| formula | symmetry | case | functional | remark | result |
|---|---|---|---|---|---|
| tetragonal CsLiS2Zn | I-4m2, #119 | - | r²SCAN | - | frequency of the highest optical mode at Γ in the computed cell 434.8 cm^-1 |
| rhombohedral carbon dioxide | R-3m, #166 | under 6 GPa pressure | TASK | - | computed bandgap 8.7 eV |
| cadmium germanium diphosphide chalcopyrite | - | - | SevenNet-l3i5 (machine-learned potential) | without LO-TO splitting | highest phonon wavenumber at q = 0 (without LO–TO splitting) 319 cm^-1 |
| monoclinic ordered LaAlSe1.5S0.5 | Pm, #6 | - | AM05 | doubtful | hole eff. mass (directional harmonic avg.) 0.727 mₑ |